Simulation summary

lutetium aluminum tantalum oxide LuAlTa$_{2}$O$_{8}$ in #44, on the lattice of ScAlTa2O8 | MS1 | calculated energy band gap: 3.16 eV
AgIn2BiI6 in R3 | PBEsol | calculated energy band gap: 1.21 eV
strontium osmium hydride Sr$_{2}$OsH$_{6}$ in #225 | GW (G0W0 from r2SCAN) | calculated energy band gap: 4.06 eV
Fe$_{2}$YGeSi in #107, +1.5% biaxial strain in the (001) plane | mBEEF (remark: doubtful: it relaxed to a cell whose proportions differ from the given one's by over 8%) | calculated energy band gap: 0.00 eV
tungsten molybdenum oxide WMoO$_{6}$ in #160 | r2SCAN | calculated energy band gap: 2.35 eV
Mg-Cd-Zr-Zn compound MgCdZr$_{2}$Zn$_{2}$ in #74 | HSE06 | calculated energy band gap: 0.00 eV
cesium lithium hafnium selenide Cs$_{2}$Li$_{2}$HfSe$_{4}$ in #21 | evGW0@r2SCAN | calculated energy band gap: 4.51 eV
Ga4NP2As in Pmm2 | B3LYP | calculated energy band gap: 1.41 eV